formula & case & functional & remark & turning-point distance for a collision energy of 1000 eV [Å] & turning-point distance for a collision energy of 3000 eV [Å] \\
\hline
Cl + Rb system (two neutral atoms in free space) & head-on approach along the lowest potential curve found, at the stated c.m. energy & scalar-relativistic r2SCAN & not checked against measurements & 0.534 & 0.3582 \\